compound & space group & case & functional & computed E$_{gap}$ [eV] & measured \\
\hline
CsTl$_2$NbSe$_4$ & I$\bar{4}$2m & on the lattice of RbTl2NbSe4 & HSE06 & 2.73 & - \\
cinnabar-phase cadmium(II) telluride & - & +1% uniaxial strain along [1-100] & DD-RSH-CAM & 0.97 & unstrained CdTe (phase not stated): band gap = 1.44 eV (298 K, one of two polymorphs) \\